{"compound": "Pca2_1 ZrO2 (001) slab in vacuum (6 cation layers)", "system": "polar axis c, with 2 × (O added as a peroxide) on each face per 27 Å² cell, faces named by its polarization as cut", "method": "r2SCAN+rVV10", "remark": "not checked against measurements; the film left that phase as it relaxed, and what it became depends on the search; rough, as the bare film leaves this phase", "chemisorption energy per O from O2 as a peroxo species on the bare film (negative when favoured) [eV]": 0.225}
{"compound": "amorphous Ga-Zn mixed oxide with a molar Ga-to-Zn ratio of 2:1", "system": "Ga atom (bonded to 4 O; 2.43 Å from the defect) at interstitial H (charge +1; as a hydroxyl; nearest metals Ga at 2.4 Å, Zn at 2.5 Å, Zn at 2.6 Å, Ga at 2.8 Å and Ga at 3.1 Å)", "method": "HSE06 on r2SCAN geometries", "remark": "such values missed their lab check; a learned potential made the glass", "⁷¹Ga quadrupole coupling constant (C_Q) [MHz]": -19.5}
{"compound": "otherwise clean GaP(001) with the 2×4 mixed-dimer reconstruction", "system": "reaction PH3(g) + Cl* → PH2* + HCl(g) (exchange with a surface group; the molecule's H atom bonds to the surface group's Cl atom, and the rest of the molecule stays on the surface) at a surface Ga atom, hydrogen attached to an adjacent phosphorus atom, in-plane cell area 2.36 nm²", "method": "HSE06-D3(BJ)//r2SCAN+rVV10", "remark": "not checked against measurements", "reactant adsorption energy (negative if bound) [eV]": -0.84, "reaction energy from separated reactants to separated products [eV]": 0.55, "energy of the adsorbed products relative to the separated reactants, prior to desorption [eV]": 0.27, "gaseous product desorption energy [eV]": 0.28}
{"compound": "4H-silicon carbide", "system": "F_i-Si_C pair, quasi-cubic (k) C site, total magnetic moment 1 μB for q = +2 and 0 μB for q = +1, metastable configuration for q = +2", "method": "HISS", "remark": "one charge is never the lowest (negative U); such values missed their lab check", "vertical emission energy for radiative capture of an electron by the defect in charge state +2 [eV]": 2.79, "vertical excitation energy from the VBM to the defect level, initial charge state +2 [eV]": 0.89}
{"compound": "the reaction MoO2I2* → MoOI2* + O* on Mo(110) precovered with 7.1 CH3 per nm²", "system": "1.12 nm² cell", "method": "rev-vdW-DF2", "remark": "this method missed its lab check on clean surfaces' barriers; the saddle has no imaginary mode on a rigid slab", "activation energy from the adsorbed reactant [eV]": 0.62, "energy of the activated complex relative to the reactant in the gas phase [eV]": -2.70, "ΔEa,app (covered − clean), with gas-phase reference states [eV]": 3.16}
{"compound": "Al(CH3)2Cp adsorbed on Al-terminated NiAl(100)", "method": "detailed balance with unit sticking on RPBE//rev-vdW-DF2", "remark": "the same calculation in rev-vdW-DF2 missed its lab check on binding energies; an adsorbate's ring lies on the surface, and has nearly left its metal", "common logarithm of the desorption rate coefficient k_des in s⁻¹ at 200 °C": 7.7, "common logarithm of the desorption rate coefficient k_des in s⁻¹ at 300 °C": 9.9, "common logarithm of the desorption rate coefficient k_des in s⁻¹ at 400 °C": 11.4}
{"compound": "sinoite (disilicon dinitride oxide)", "system": "N_O-N_O pair, charge +1, spin 1/2, about Cs symmetry, nucleus: Si with 1 O at 1.62 Å and 3 N at 1.72 to 1.75 Å, 5.59 Å from the atom with the most spin, mean of 2 alike", "method": "PBEsol on HSE06 geometries", "spin density integrated over the atom's Voronoi cell [electrons]": 0.001}
{"compound": "reaction Ru(dmpd)2* + H* → Ru(dmpd)* + Hdmpd* on Ru(0001) precovered with 5.0 H per nm²", "system": "1.59 nm² cell, Hdmpd: 2,4-dimethyl-1,3-pentadiene, dmpd: 2,4-dimethylpentadienyl", "method": "RPBE//rev-vdW-DF2", "remark": "the search may have missed a lower arrangement of the layer; only an estimate, as no saddle converged", "reaction barrier referenced to the separately adsorbed reactants [eV]": 0.87}
{"compound": "α-quartz SiO2(0001) with 9.7 F per nm² and adsorbed PH3", "system": "undissociated, 0.70 molecules/nm²", "method": "HSE06-D3//r2SCAN+rVV10", "remark": "not checked against measurements", "adsorption energy (negative if bound) [eV]": -0.22}
{"compound": "thermal ALD of Rh on Rh(100) from alternating pulses of (η5-C5H5)Rh(CO)2 and N2H4", "system": "doses: 10 Pa for 2 s then 100 Pa for 10 s, with 5 s purges", "method": "a mean-field microkinetic model on r2SCAN+rVV10//rev-vdW-DF2 (worse than guessing on published processes)", "remark": "this model missed its lab check; the precursor already loosens a ligand as it lands; the model has no sink for the precursor's carbon, so any that stays limits growth; no growth of Rh, with solid C favoured; that may be false, as this functional puts deposition too far uphill", "net per-cycle Rh growth at 100 °C [atoms/nm²]": 0.14}
{"compound": "the reaction Ir(MeCp)(cod)* → Ir(cyclo[CCH2CH2CHCHCH2CH2CH])(MeCp)* + H* on Ir(211) precovered with 7.7 O per nm²", "system": "1.82 nm² cell, cod: 1,5-cyclooctadiene", "method": "harmonic transition-state theory on RPBE//rev-vdW-DF2", "remark": "may be too fast, as any rise to the separated fragments isn't counted", "base-10 logarithm of the reaction probability per incident gas molecule at 300 °C, if not blocked by the layer": -48.3}
{"compound": "β-silicon nitride", "system": "Hf_Si defect, charge state -2, free-carrier scattering neglected, defect concentration 1 × 10²⁰ cm⁻³, directionally averaged", "method": "r2SCAN + T-matrix and Boltzmann transport", "remark": "this method missed its lab check on dopants that give free carriers; this method makes the pure crystal's conductivity far too high", "lattice thermal conductivity at 300 K with defect scattering from the mass difference only [W m⁻¹ K⁻¹]": 69.0}
{"compound": "SiOₓ (amorphous, x = 1.5, cell formula Si44O66)", "system": "reaction Si-Si + HCl → Si-Cl + H-Si of one molecule with one Si-Si bond, low-product site with a 2.42 Å Si–Si bond, target Si bound to 2 O and 2 Si, leaving Si bound to 2 O and 2 Si inclined at 102°, 111° and 117° to the bond", "method": "PBE0-D3(BJ) on r2SCAN+rVV10 geometries", "remark": "barely checked against measurements; the glass is a bond-switching model; other bonds change too; probably about 0.2 eV too low, to judge by coupled cluster on molecules; the highest of 3 saddles", "energy of the activated complex relative to the free gas and the bare glass [eV]": 1.64, "activation energy Ea from the lowest-energy pre-reaction state at the bond [eV]": 1.80}
{"compound": "gas-phase abstraction Ni(EtCp)2 + CH3 → Ni(cyclo[C(CHCH3)CHCHCHCH])(EtCp) + CH4", "method": "ωB97X-D3(BJ)", "Ni Hirshfeld charge (first product) [e]": 0.18, "d(C–H) of the new bond in the second product [Å]": 1.10, "Mayer bond index for the C-H bond formed in the second product": 1.00, "q(C) (Hirshfeld, second product) [e]": -0.17}
{"compound": "gaseous Ni(PH3)", "system": "name: (phosphine)nickel", "method": "PBE0-D3(BJ)//ωB97X-D3(BJ)", "remark": "not checked against measurements; the double hybrid and the other functionals disagree", "adiabatic electron affinity (anion is a weakly bound complex of fragments) [eV]": 0.55}
{"compound": "In-Ga-Zn oxide (amorphous, 5:1:3 metal atomic ratio)", "system": "O atom (bonded to 1 In, 1 Ga and 1 Zn; 1.68 Å from the defect) at interstitial H (charge +1; as a hydroxyl; nearest metals Zn at 2.4 Å, Ga at 2.4 Å, In at 2.4 Å, In at 2.5 Å and Zn at 2.6 Å)", "method": "HSE06 on r2SCAN geometries", "remark": "such values missed their lab check; a learned potential made the glass", "nuclear quadrupole coupling constant C_Q of ¹⁷O [MHz]": 3.37}
{"compound": "amorphous In-Zn mixed oxide with a molar In-to-Zn ratio of 1:5", "system": "Zn atom (bonded to 4 O; 3.31 Å from the defect) at an O vacancy holding one H (charge -1; as H on metal; the missing O was bonded to 1 In and 3 Zn; nearest metals Zn at 1.7 Å, Zn at 1.9 Å, In at 2.1 Å, Zn at 2.6 Å and Zn at 2.9 Å)", "method": "LAK on r2SCAN geometries", "remark": "such values missed their lab check; a learned potential made the glass; it may ionize in a larger cell; metals trap two of the electrons, and in HSE06 such forms are almost never as stable as charge +1", "⁶⁷Zn NQCC (C_Q) [MHz]": -14.1}
{"compound": "CH2CCH on Al/Rh-terminated RhAl(110) with 5.9 preadsorbed Al(CH3) per nm²", "system": "periodic surface cell of 1.01 square nanometres", "method": "rev-vdW-DF2", "remark": "an adsorbed state may be short-lived", "closest C(ads)–Rh(surf) contact [Å]": 2.10, "closest C(ads)–Al(surf) contact [Å]": 2.24, "largest C-H bond length inside the adsorbate [Å]": 1.11, "maximum C–C bond distance in the adsorbate [Å]": 1.41}
{"compound": "gaseous Mo(MeCp)(CO)2", "system": "name: dicarbonyl(methylcyclopentadienyl)molybdenum", "method": "binary-encounter-Bethe (BEB) theory on G0W0 levels//ωB97X-D3(BJ)", "remark": "not checked against measurements", "total electron impact ionisation cross-section at 8 eV [Å²]": 0.399, "total electron impact ionisation cross-section at 10 eV [Å²]": 1.63, "total electron impact ionisation cross-section at 12 eV [Å²]": 3.17, "total electron impact ionisation cross-section at 15 eV [Å²]": 5.79, "total electron impact ionisation cross-section at 20 eV [Å²]": 11.5, "total electron impact ionisation cross-section at 30 eV [Å²]": 19.7}
{"compound": "uncovered (111) face of aluminum", "system": "C atom (in C4H10AlO; bonded to H, O and 2 C) of the adsorbed product of the step AlMe2(OiPr) → AlMe(OiPr)* + Me*, areal coverage of 0.91 per square nanometer", "method": "r2SCAN on r2SCAN+rVV10 geometries", "remark": "the product may have lower forms", "Bader charge on C in the ground state [e]": 0.51, "atoms-in-molecules (AIM) charge on C with the core vacancy present and its charge counted [e]": -0.61, "adsorbate's uptake of Bader electrons in response to core ionisation (overstates the charge transfer)": 0.77}
{"compound": "HfZrO4", "space_group": "Pc", "system": "Al on Zr's site next to W on Hf's site, polar orthorhombic phase, Hf and Zr in alternate (001) planes, charge -1, spin 1, about C1 symmetry, nucleus: Hf with 7 O at 2.05 to 2.25 Å, 3.53 Å from the atom with the most spin", "method": "r2SCAN on HSE06 geometries", "remark": "hardly checked against measurements for such a metal; the isotropic part lacks core polarization", "isotropic component of the ¹⁷⁷Hf hyperfine tensor [MHz]": 4.51, "¹⁷⁷Hf anisotropic hyperfine parameter b (A∥ = a + 2b) [MHz]": 0.29}
{"compound": "amorphous Ga-Zn oxide (Ga:Zn = 5:1)", "system": "O atom (bonded to 3 Ga; 2.45 Å from the defect) at an O vacancy with one H 4.0 Å away (charge +1; as H on metal; the missing O was bonded to 3 Ga; the metals nearest to the vacant site are Ga at 1.7 Å, Ga at 2.1 Å, Ga at 2.4 Å, Ga at 3.0 Å and Ga at 3.4 Å)", "method": "HSE06 on r2SCAN geometries", "remark": "such values missed their lab check; a learned potential made the glass; includes a lasting rearrangement of the glass", "nuclear quadrupole coupling constant C_Q of ¹⁷O [MHz]": 5.19}
{"compound": "amorphous In-Zn oxide (In:Zn = 1:2)", "system": "O atom (bonded to 1 In and 3 Zn at 1.94 to 2.15 Å), defect-free, quenched sample 3", "method": "DFT-r2SCAN", "remark": "such values missed their lab check; a learned potential made the glass", "nuclear quadrupole coupling constant C_Q of ¹⁷O [MHz]": -2.35, "ηQ": 0.59}
{"compound": "oxygen interstitial near the interface between monoclinic HfO2(001) and amorphous SiO2", "system": "5.1 Å into the monoclinic HfO2 from interface 2, bonded to 3 Hf + 1 O at charge +2, bonded to 3 Hf at charge -2", "method": "DFT-HSE06", "remark": "one site in one model; the defect moves or rebonds away from this site; this method missed its lab check", "defect level (0/-2) measured from the valence band edge of monoclinic HfO2 [eV]": 1.84, "(0/-2) charge transition level below the CBM of monoclinic HfO2 [eV]": 3.84, "defect level (0/-2) above EV of a-SiO2 [eV]": 2.41, "(0/-2) charge transition level below the CBM of amorphous SiO2 [eV]": 5.07}
{"compound": "bare β-Ga2O3 (010) surface", "system": "Si atom (in C4H12NSi; bonded to N and 2 C, and to O of the surface) of reacted SiMe2(NMe2)2 (split into C4H12NSi (on Ga and O) and C2H6N (on Ga)), areal coverage of 0.73 per square nanometer", "method": "r2SCAN ΔSCF on r2SCAN+rVV10 geometries", "remark": "not checked against measurements; the surface is metastable, as it has a lower form; other products may be lower", "Si 2p3/2 binding energy shift with respect to Si bound to 2 N and 2 C in gas-phase bis(dimethylamino)dimethylsilane [eV]": 1.75, "initial-state part of the Si 2p3/2 shift (relative to Si bonded to 2 N and 2 C in gaseous SiMe2(NMe2)2) [eV]": 2.77, "final-state (screening) part of the Si 2p3/2 shift (relative to Si bonded to 2 N and 2 C in gaseous SiMe2(NMe2)2) [eV]": -1.02}
{"compound": "diamond(111), with one H on each top C atom", "system": "ordered monolayer of the alkene C12H7F17 (C-H* + R-CH=CH2 → C-CH2CH2R*, R = 1H,1H,2H,2H-perfluorodecyl)", "method": "optB88-vdW on rev-vdW-DF2 geometries", "remark": "this kind of calculation missed its lab check", "most stable coverage by energy per molecule (among 2.61, 3.04 and 3.65) [molecules/nm²]": 3.04}
{"compound": "Al7BN8", "space_group": "Cm", "system": "Ce on Al's site, an ordered alloy, on the 4b site with 4 N neighbours at a mean 1.90 Å", "method": "DFT-HSE06", "nearest-neighbor Ce-N distance (charge state +2) [Å]": 2.14, "magnitude of the Ce displacement from its lattice site for defect charge +2 [Å]": 0.27, "nearest-neighbor Ce-N distance (charge state +1) [Å]": 2.16, "magnitude of the Ce displacement from its lattice site for defect charge +1 [Å]": 0.18, "nearest-neighbor Ce-N distance (charge state 0) [Å]": 2.21, "magnitude of the Ce displacement from its lattice site for defect charge 0 [Å]": 0.13}
{"compound": "O_i near the HfO2/GaN(0001) interface", "system": "1.0 Å into the amorphous HfO2 from interface 1, the Ga face, (0001), of GaN against HfO2, bonded to 2 Ga + 1 N at charge +2, bonded to 1 Ga + 2 Hf at charge -2", "method": "TASK", "remark": "one site in one model; the defect moves or rebonds away from this site; its depth differs with its charge; the same calculation in HSE06 missed its lab check", "defect transition level (+2/0) above EV of GaN [eV]": 0.08}
{"compound": "shorted capacitor of (0001)-oriented wurtzite-type GaN with (001)-oriented, IrO2-terminated SrIrO3 electrodes", "system": "film of 8 cation planes, electrodes of cubic perovskite SrIrO3 strained to match it, single polarization domain", "method": "spin-polarized r2SCAN+rVV10 on geometries relaxed without spin", "remark": "the same calculation in r2SCAN+rVV10 missed its lab check; an electrode reconstructed; an interface reacted; sensitive to spin; includes any change in the interface's bonding", "ΔφBn on switching P from pointing toward the electrode to pointing away from it [eV]": -0.03}
{"compound": "Ni_W + H adatom pair in a suspended 2H-WSe2 monolayer", "method": "DFT-HSE06", "remark": "such sites, shapes and spins missed their lab check", "Ni–Se bond length to the nearest neighbor (q = -1) [Å]": 2.30, "Ni Bader charge, charge state -1 [e]": 0.33, "H–Se bond length to the nearest neighbor (q = -1) [Å]": 1.49, "vertical distance of H above the outermost atomic plane, charge -1 [Å]": 1.17, "H Bader charge, charge state -1 [e]": -0.11, "Ni–Se bond length to the nearest neighbor (q = -2) [Å]": 2.31}
{"compound": "hydroxylated monoclinic HfO2(001), with 7.6 bridging OH per nm²", "system": "surface Hf atom (bonded to 6 O, and to F of the adsorbate; 1.0 Å below the adsorbate-free surface's top heavy atom) beside reacted ClF3 (split into ClF2 (on Hf and O) and F (on Hf)), coverage 0.95 per nm²", "method": "r2SCAN+rVV10", "remark": "other products may be lower", "smallest bonded Hf–O distance [Å]": 2.01, "Hf-O bond length (max) [Å]": 2.34, "bond length between surface Hf and adsorbate F [Å]": 1.98}
{"compound": "H-covered Ge(110) surface, apart from the reacting sites", "system": "reaction CH3* + H* → CH4(g) (recombinative desorption) at two top atoms that face each other across a trough (Ge-CH3 and Sn-H), 1.36 nm² simulation cell", "method": "RPBE//r2SCAN+rVV10", "remark": "r2SCAN+rVV10 missed its lab check on barriers", "energy barrier measured from the start of the path [eV]": 1.88, "activation energy of the reverse reaction starting from the adsorbed products [eV]": 1.64}